Computed values

compound; space group; system; functional; remark; result
zinc-blende AlAs; F-43m; I on As's site; G₀W₀@r²SCAN + r²SCAN relaxation energies; "a charge may not be stable; not converged with the cell's size; not checked against measurements"; "transition level above valence band (+2/+1) 1.81 eV; transition level above valence band (+1/0) 1.91 eV"
an extra La atom in organosilicate glass (SiCOH) with one methyl group to each Si; -; mean over cells' lowest sites; PBEsol on r²SCAN geometries; "not checked against measurements; the glass is a bond-switching model"; "transition level above valence band (+2/+1) 1.17 eV; transition level above valence band (+1/0) 4.31 eV"
Sn adatom on a freestanding SnO monolayer; -; -; HSE06; such values missed their lab check; "transition level above valence band (+1/0) 1.73 eV; transition level below conduction band (+1/0) 2.26 eV; transition level relative to the vacuum level (+1/0) -4.37 eV; transition level above valence band (0/-1) 2.94 eV; transition level below conduction band (0/-1) 1.06 eV; transition level relative to the vacuum level (0/-1) -3.16 eV"
zinc blende aluminum antimonide; -; Cl_Sb center; DD-RSH-CAM; "a charge may not be stable; spin-orbit coupling matters here, and is left out"; "transition level above valence band (0/-2) 1.52 eV; transition level below conduction band (0/-2) 0.27 eV"
α-AlF3; R-3c; interstitial Ni; r²SCAN with HSE06 band edges; "a lower state may be missing; less sure for a partly filled d or f shell; an unsure finite-size correction; the host's gap may be too narrow"; "transition level above valence band (+2/+1) 5.00 eV; transition level below conduction band (+2/+1) 5.52 eV"
3C-silicon carbide; F-43m; O_C-O_C, in its lowest form at each charge; DD-r²SCAN; "the pair may not be bound; not checked against measurements"; "transition level above valence band (+4/+2) 0.83 eV; pressure coefficient of the transition level's height above the valence band (+4/+2) 6 meV/GPa; pressure coefficient of the transition level's depth below the conduction band (+4/+2) -8 meV/GPa"
In on Sn's site in free-standing monolayer 1T-SnS2; -; -; HSE06; "the defect holds the carrier little better than the perfect sheet does; the same atoms are lower as another defect; such values missed their lab check"; "transition level above valence band (+2/+1) -0.21 eV; transition level below conduction band (+2/+1) 2.73 eV; transition level relative to the vacuum level (+2/+1) -7.65 eV"
m-zirconium dioxide; -; Re_Zr center; DD-RSH-CAM; "spin-orbit coupling matters here, and is left out; less sure for a partly filled d or f shell"; "transition level above valence band (+3/+2) 1.97 eV; transition level below conduction band (+3/+2) 4.32 eV; transition level above valence band (+2/+1) 2.39 eV; transition level below conduction band (+2/+1) 3.89 eV; transition level above valence band (+1/0) 3.32 eV; transition level below conduction band (+1/0) 2.97 eV"
N_O defect in a-In-Ga-O (In/Ga = 1/5); -; at an O site originally bonded to Ga at 1.85 Å, Ga at 1.86 Å, In at 2.18 Å; HSE06; "a learned potential made the glass; not checked against measurements, and a related check on crystals missed; one site in one model"; transition level above valence band (+1/-1) 2.17 eV
HfO2; Pca21; Si on Hf's site next to interstitial O, in its lowest form at each charge; DD-r²SCAN; not checked against measurements; "transition level above valence band (+1/0) 1.58 eV; pressure coefficient of the transition level's height above the valence band (+1/0) -2 meV/GPa; pressure coefficient of the transition level's depth below the conduction band (+1/0) 14 meV/GPa"
2H-molybdenum diselenide; -; Znᵢ center; HSE06; "a lower state may be missing; this method missed its lab check"; "transition level above valence band (+2/+1) 0.51 eV; transition level below conduction band (+2/+1) 0.90 eV; transition level above valence band (+1/0) 0.81 eV; transition level below conduction band (+1/0) 0.60 eV"
magnesia; Fm-3m; Co_Mg center, in its lowest form at each charge; r²SCAN; "the spin is unsure; a doubtful electronic state; not checked against measurements"; "transition level above valence band (+1/0) 1.68 eV; pressure coefficient of the transition level's height above the valence band (+1/0) 22 meV/GPa; pressure coefficient of the transition level's depth below the conduction band (+1/0) 39 meV/GPa"